Within PBEsol, Ag4H3F [I4/mmm] is found to have an energy of formation of 0.01 eV per atom.
Within PBEsol, Sc4B2SbTe [P-6m2] is found to have an energy of formation of -0.54 eV per atom.
Within HSE06, In4N2PSb [P3m1] is found to have an energy of formation of 0.19 eV per atom.
Within optB86b-vdW, MgZn2Se3 [P3m1] is found to have an energy of formation of -0.86 eV per atom.
Within LDA, Nb3C2 [P-3m1] is found to have an energy of formation of -0.59 eV per atom.
SbSO3F [P21/m] was studied in HSE06, where its energy of formation equals -1.41 eV per atom.
rhombohedral Ir3Te8 was studied in r2SCAN+rVV10 (remark: doubtful: it includes the strain energy of another functional's geometry), where its energy of formation equals -0.31 eV per atom.
Within LDA, ZrN (zirconium nitride) [P-62m] is found to have an energy of formation of -1.83 eV per atom. In the lab, ZrN (Fm-3m) shows a formation enthalpy of -87 kcal/mol (298 K).
Within PET-OMat-S (machine-learned potential), LaScS2 [R3m] is found to have an energy of formation of -1.95 eV per atom.
Within PBEsol, LiAs3O8 [C2/m] is found to have an energy of formation of -1.30 eV per atom.
Within HSE06, VNbN2 [Pmm2] (remark: doubtful: it includes the strain energy of another functional's geometry) is found to have an energy of formation of -1.23 eV per atom.
TiPd5Zn [P4/mmm] was studied in SG4, where its energy of formation equals -0.44 eV per atom.